| Compound | Space group | System | Theory | Remark | Result |
|---|---|---|---|---|---|
| GaInN2 | - | slab cut parallel to the (100) plane, thickness ≈ 8 Å, indexed as {11-20} in the underlying hexagonal cell, Y substituted for the outermost In | DFT-LDA | - | theoretical band gap 1.06 eV |
| tetragonal Co2VGe | No. 139 | - | SevenNet-0 (machine-learned potential) | doubtful: it relaxed to a cell whose proportions differ from the given one's by over 8% | mean atomic volume 12.0 Å³/atom |